Computed values

Compound, Space group, Theory, Remark, Formation energy from the elements [eV atom⁻¹]
Mg8N4H3F, "R-3m, #166", WC, doubtful: it includes the strain energy of another functional's geometry, -0.9
Cu8TeSe3S4, "P1, #1", r2SCAN, -, -0.1